Ge1 Se4 Ti1 (Cmc21)
functional: r2SCAN + spin-orbit coupling
VB spin splitting: 7 meV
valence-band spin-splitting coefficient α: 0.15 eV Å
conduction-band spin splitting: 0.00 meV

Co2 Cu1 Pd6 (P-6m2)
functional: r2SCAN
Bader volume averaged over Co sites: 11.2 Å3
Bader volume averaged over Pd sites: 15.4 Å3
Bader volume averaged over Cu sites: 11.6 Å3

NiTiO3 (P1)
functional: r2SCAN+U
E above hull: 18 meV atom⁻¹
crystal density: 5.07 g/cc
measured: NiTiO3 (R-3): density 5.08 g/cm³

Ag4 Sc1 Y3 (P4/mmm)
functional: r2SCAN
imaginary part of the dielectric constant due to interband transitions at 0.5 eV: 69
imaginary part of the dielectric constant due to interband transitions at 0.75 eV: 52
imaginary part of the dielectric constant due to interband transitions at 1 eV: 18
imaginary part of the dielectric constant due to interband transitions at 1.25 eV: 8.8
imaginary part of the dielectric constant due to interband transitions at 1.5 eV: 7.2
imaginary part of the dielectric constant due to interband transitions at 2 eV: 6.0